Computed values

## pyrite-type RhSe2
BEEF-vdW results
total magnetic moment per atom: 0.0 μ_B/atom

## KFeO2 in Pbca, no. 61
B3LYP results
remark: in its own antiferromagnetic order
total magnetic moment per atom: 0.0 μ_B/atom

## Sr2YbNbO6 in P21/c
BLYP results
total magnetic moment per atom: 0.1 μ_B/atom

## NiPS3 in C2/m, no. 12
optB88-vdW results
remark: in its own antiferromagnetic order
total magnetic moment per atom: 0.0 μ_B/atom

## hexagonal Ce2O3
PBE+D3 results
total magnetic moment per atom: 0.4 μ_B/atom

## Ba2CuTeO6 in C2/m, no. 12
HSEsol results
remark: in its own antiferromagnetic order
total magnetic moment per atom: 0.0 μ_B/atom

## EuF3 in Pnma
HSE06 results
total magnetic moment per atom: 1.5 μ_B/atom

## L12 Mn3Ir in Pm-3m, no. 221
BEEF-vdW results
total magnetic moment per atom: 0.4 μ_B/atom

## Eu3Sb4S9 in Pnma, no. 62
B3LYP results
remark: it relaxed far from the starting structure
total magnetic moment per atom: 1.3 μ_B/atom

## andradite (Ca3Fe2Si3O12)
PBE results
remark: in its own antiferromagnetic order
total magnetic moment per atom: 0.0 μ_B/atom

## rocksalt VO in Fm-3m, no. 225
revTPSS results
remark: in its own antiferromagnetic order
total magnetic moment per atom: 0.0 μ_B/atom

## lacunar spinel AlV4S8 in F-43m, no. 216
rVV10 results
total magnetic moment per atom: 0.1 μ_B/atom